Calculated properties

Ga-Zn-O in the amorphous phase (Ga:Zn at. ratio 2:1), O atom (bonded to 2 Ga and 1 Zn; 3.99 Å from the defect) at interstitial H (charge -1; as H on metal; nearest metals Zn at 1.6 Å, Ga at 1.8 Å, Ga at 2.9 Å, Zn at 3.1 Å and Zn at 3.2 Å)
functional: HSE06 on r2SCAN geometries
remark: such values missed their lab check; a learned potential made the glass; usually not the lowest form at this charge
¹⁷O QCC (C_Q): -5.19 MHz

Ga-Zn-O in the amorphous phase (Ga:Zn at. ratio 1:1), Ga atom (bonded to 4 O; 3.83 Å from the defect) at an O vacancy (charge 0; the missing O was bonded to 2 Ga and 2 Zn; nearest metals Ga at 1.2 Å, Ga at 1.6 Å, Zn at 2.4 Å, Zn at 2.4 Å and Zn at 3.4 Å)
functional: HSE06 on r2SCAN geometries
remark: such values missed their lab check; a learned potential made the glass
⁷¹Ga quadrupolar coupling constant C_Q: 26.8 MHz

perfect crystal of fluorite CoSi2, tension normal to (111) at 0 K, lateral lattice fixed, no shear, smallest cell so no slip is possible, tensile stress positive
functional: DFT (PBEsol)
normal stress at 18% strain: 28.8 GPa
normal stress at 21% strain: 31.7 GPa
normal stress at 24% strain: 33.6 GPa
normal stress at 25.5% strain: 33.9 GPa
normal stress at 26.25% strain: 33.8 GPa
normal stress at 27% strain: 33.4 GPa

glassy In₂O₃, In atom (bonded to 6 O; 3.29 Å from the defect) at interstitial H (charge -1; as H on metal; nearest metals In at 1.9 Å, In at 2.1 Å, In at 2.9 Å, In at 3.3 Å and In at 3.4 Å)
functional: DFT (r2SCAN)
remark: such values missed their lab check, which had only other elements; a learned potential made the glass; usually not the lowest form at this charge
¹¹⁵In C_Q: -175 MHz
EFG asymmetry parameter η: 0.69